With r²SCAN, we obtain for MoNiP2 in P63/mmc a resistivity–mean free path product along the worst axis of 21.2 ×10⁻¹⁶ Ω m².

With r²SCAN, we obtain for Hf2Rh3Zn in P-3m1 a resistivity–mean free path product along the worst axis of 13.8 ×10⁻¹⁶ Ω m².

Calculations on ScNi2Ag in P4/mmm with r²SCAN yield a resistivity–mean free path product along the worst axis of 66.0 ×10⁻¹⁶ Ω m².

With r²SCAN, we obtain for InRh3Se2Sn in No. 166 a resistivity–mean free path product along the worst axis of 64.9 ×10⁻¹⁶ Ω m².

With r²SCAN, we obtain for Mg2Co5SiB2 in P4/mbm a resistivity–mean free path product along the worst axis of 36.1 ×10⁻¹⁶ Ω m².

With r²SCAN, we obtain for MgZrZn11 in C2/m a resistivity–mean free path product along the worst axis of 20.5 ×10⁻¹⁶ Ω m².

Calculations on YPd4Sn6 in I-42m with r²SCAN yield a resistivity–mean free path product along the worst axis of 31.4 ×10⁻¹⁶ Ω m².

With r²SCAN, we obtain for FeGa2Rh3 in No. 164 a resistivity–mean free path product along the worst axis of 19.3 ×10⁻¹⁶ Ω m² and a transport spin polarisation of 64 %.

Calculations on Ag2GeSr2 in No. 12 with r²SCAN yield a resistivity–mean free path product along the worst axis of 115 ×10⁻¹⁶ Ω m².

Calculations on InLaNi in No. 62 with r²SCAN yield a resistivity–mean free path product along the worst axis of 47.0 ×10⁻¹⁶ Ω m².

Calculations on Cr2Eu5O12 in No. 12 with r²SCAN yield a resistivity–mean free path product along the worst axis of 852 ×10⁻¹⁶ Ω m² and a transport spin polarisation of 100 %.

Calculations on Nb5Pd4Pt in No. 123 with r²SCAN yield a resistivity–mean free path product along the worst axis of 10.7 ×10⁻¹⁶ Ω m².

Calculations on Ti3Nb3Sb2 in R32 with r²SCAN yield a resistivity–mean free path product along the worst axis of 13.4 ×10⁻¹⁶ Ω m².

Calculations on YPt3P in P4mm with r²SCAN yield a resistivity–mean free path product along the worst axis of 16.8 ×10⁻¹⁶ Ω m².

Calculations on Fe5Mn5Si6 in No. 38 with r²SCAN yield a resistivity–mean free path product along the worst axis of 29.8 ×10⁻¹⁶ Ω m² and a transport spin polarisation of 53 %.

Calculations on Y3CuSe2 in C2/m with r²SCAN yield a resistivity–mean free path product along the worst axis of 40.5 ×10⁻¹⁶ Ω m².